Compound, Space group, Case, Method, Remark, Result
orthorhombic NaGaCl4, "P2_12_12_1, No. 19", negative charge carriers (e⁻), HSE06 with spin–orbit coupling, -, Seebeck coefficient at 900 K (doping 1e+21 per cm³) -41 μV/K
β-InSe, -, hole carriers, HSE06 with spin–orbit coupling, -, Seebeck coefficient at 900 K (doping 1e+21 per cm³) 57 μV/K
orthorhombic Y3AlC3, "Pmma, No. 51", negative charge carriers (e⁻), r²SCAN with spin–orbit coupling, "The undoped crystal's own electrons and holes change the coefficient by 10 μV/K or more up to 10²¹ per cm³ at 300 K, up to 10²¹ at 600 K and up to 10²¹ at 900 K, and the second set's often at heavier doping and lower temperature too. Those values, of which some even have their sign reversed, hang on the overlap, and on giving electrons and holes the same relaxation time. r2SCAN can close a real gap. HSE06 gives these bands no gap", Seebeck coefficient at 900 K (doping 1e+20 per cm³) -2 μV/K; Seebeck coefficient at 900 K (doping 1e+21 per cm³) 2 μV/K
trigonal AsTe, "P-3m1, No. 164", hole carriers, r²SCAN with spin–orbit coupling, "The undoped crystal's own electrons and holes change the coefficient by 10 μV/K or more up to 10¹⁹ per cm³ at 300 K, up to 10²⁰ at 600 K and up to 10²⁰ at 900 K, and the second set's often at heavier doping and lower temperature too. Those values, of which some even have their sign reversed, hang on the overlap, and on giving electrons and holes the same relaxation time. r2SCAN can close a real gap", Seebeck coefficient at 900 K (doping 1e+18 per cm³) -39 μV/K; Seebeck coefficient at 900 K (doping 1e+19 per cm³) -34 μV/K; Seebeck coefficient at 900 K (doping 1e+20 per cm³) 7 μV/K; Seebeck coefficient at 900 K (doping 1e+21 per cm³) 65 μV/K
monoclinic BaAuSe3, "P2_1/m, No. 11", hole carriers, r²SCAN with spin–orbit coupling, "The undoped crystal's own electrons and holes change the coefficient by 10 μV/K or more up to 10²¹ per cm³ at 300 K, up to 10²¹ at 600 K and up to 10²¹ at 900 K, and the second set's often at heavier doping and lower temperature too. Those values, of which some even have their sign reversed, hang on the overlap, and on giving electrons and holes the same relaxation time. r2SCAN can close a real gap. HSE06 gives these bands no gap", Seebeck coefficient at 900 K (doping 1e+21 per cm³) -12 μV/K
KCuThS3, Cmcm, holes, HSE06 with spin–orbit coupling, -, Seebeck coefficient at 900 K (doping 1e+18 per cm³) 824 μV/K; Seebeck coefficient at 900 K (doping 1e+19 per cm³) 626 μV/K; Seebeck coefficient at 900 K (doping 1e+20 per cm³) 428 μV/K; Seebeck coefficient at 900 K (doping 1e+21 per cm³) 234 μV/K
orthorhombic Cu2ZnSiSe2S2, "Fmm2, No. 42", hole carriers, HSE06 with spin–orbit coupling, -, Seebeck coefficient at 900 K (doping 1e+18 per cm³) 732 μV/K; Seebeck coefficient at 900 K (doping 1e+19 per cm³) 534 μV/K; Seebeck coefficient at 900 K (doping 1e+20 per cm³) 341 μV/K; Seebeck coefficient at 900 K (doping 1e+21 per cm³) 170 μV/K
BaInGeF, P4/nmm, holes, HSE06 with spin–orbit coupling, -, Seebeck coefficient at 900 K (doping 1e+20 per cm³) 16 μV/K
rhombohedral La2CoAlO6, "R-3, No. 148", hole carriers, HSE06 with spin–orbit coupling, -, Seebeck coefficient at 900 K (doping 1e+18 per cm³) 899 μV/K; Seebeck coefficient at 900 K (doping 1e+19 per cm³) 700 μV/K; Seebeck coefficient at 900 K (doping 1e+20 per cm³) 502 μV/K; Seebeck coefficient at 900 K (doping 1e+21 per cm³) 304 μV/K
trigonal ZnS, "P3m1, No. 156", hole carriers, HSE06 with spin–orbit coupling, -, Seebeck coefficient at 900 K (doping 1e+18 per cm³) 720 μV/K; Seebeck coefficient at 900 K (doping 1e+19 per cm³) 522 μV/K; Seebeck coefficient at 900 K (doping 1e+20 per cm³) 327 μV/K; Seebeck coefficient at 900 K (doping 1e+21 per cm³) 149 μV/K
hexagonal ordered GaSe0.75S0.25, "P6_3mc, No. 186", hole carriers, r²SCAN with spin–orbit coupling, -, Seebeck coefficient at 900 K (doping 1e+21 per cm³) 50 μV/K
tetragonal Ba3Lu2O6, "I4/mmm, No. 139", hole carriers, HSE06 with spin–orbit coupling, -, Seebeck coefficient at 900 K (doping 1e+18 per cm³) 840 μV/K; Seebeck coefficient at 900 K (doping 1e+19 per cm³) 642 μV/K; Seebeck coefficient at 900 K (doping 1e+20 per cm³) 444 μV/K; Seebeck coefficient at 900 K (doping 1e+21 per cm³) 250 μV/K
LuAlO3 perovskite, -, hole carriers, HSE06 with spin–orbit coupling, -, Seebeck coefficient at 900 K (doping 1e+18 per cm³) 811 μV/K; Seebeck coefficient at 900 K (doping 1e+19 per cm³) 613 μV/K; Seebeck coefficient at 900 K (doping 1e+20 per cm³) 416 μV/K; Seebeck coefficient at 900 K (doping 1e+21 per cm³) 228 μV/K
WNiP2, P63/mmc, holes, r²SCAN with spin–orbit coupling, "The undoped crystal's own electrons and holes change the coefficient by 10 μV/K or more up to 10²¹ per cm³ at 300 K, up to 10²¹ at 600 K and up to 10²¹ at 900 K, and the second set's often at heavier doping and lower temperature too. Those values, of which some even have their sign reversed, hang on the overlap, and on giving electrons and holes the same relaxation time. r2SCAN can close a real gap. HSE06 gives these bands no gap", Seebeck coefficient at 900 K (doping 1e+18 per cm³) -7 μV/K; Seebeck coefficient at 900 K (doping 1e+19 per cm³) -7 μV/K; Seebeck coefficient at 900 K (doping 1e+20 per cm³) -7 μV/K; Seebeck coefficient at 900 K (doping 1e+21 per cm³) -4 μV/K
trigonal Ba3Bi2MgO9, "P-3m1, No. 164", hole carriers, HSE06 with spin–orbit coupling, -, Seebeck coefficient at 900 K (doping 1e+18 per cm³) -294 μV/K; Seebeck coefficient at 900 K (doping 1e+19 per cm³) 372 μV/K; Seebeck coefficient at 900 K (doping 1e+20 per cm³) 470 μV/K; Seebeck coefficient at 900 K (doping 1e+21 per cm³) 278 μV/K
cubic YInF6, "Fm-3m, No. 225", hole carriers, HSE06 with spin–orbit coupling, -, Seebeck coefficient at 900 K (doping 1e+18 per cm³) 927 μV/K; Seebeck coefficient at 900 K (doping 1e+19 per cm³) 728 μV/K; Seebeck coefficient at 900 K (doping 1e+20 per cm³) 530 μV/K; Seebeck coefficient at 900 K (doping 1e+21 per cm³) 332 μV/K